Calculated properties

We ran DFT (r2SCAN) on substitutional V on the Si site at the C core of the basal 90° Shockley partial dislocation in SiC (P6₃mc) (4H polytype, Burgers vector 1/3⟨1-100⟩, line along ⟨11-20⟩, glide plane (0001), core structure: glide set, with the double-period reconstruction, one defect per 12.3 Å of line) and found that its nearest-neighbour distance of V in the bulk, charge state 0 is 1.96 angstrom, its Löwdin charge of V in the bulk, charge state 0 is 1.13 e, its Hirshfeld moment on the V atom in the bulk crystal (q = 0) is 0.92 μB and its ΔV_rel (bulk, q = 0) is 3.9 Å³.